First-principles data

MgCdZn2Se4 (space group I-42m) was studied in r2SCAN meta-GGA, where its directional harmonic mean hole mass ⟨1/mh*⟩⁻¹ equals 0.351 mₑ.
Within PET-OMAD-S (machine-learned potential), Hf3NbCN3 (space group Pm-3m) (remark: without LO-TO splitting) is found to have a highest-frequency Γ mode without LO–TO splitting of 594 cm-1.
Within GGA-PBEsol, KLi2LaP2 (space group P-3m1) is found to have a Debye temperature derived from elastic moduli of 350.2 K.
Within optB86b-vdW+U, YPt5Al2 (space group I4/mmm) is found to have a density of states N(E) averaged over approximately EF ± 0.2 eV of 0.225 states/eV per atom.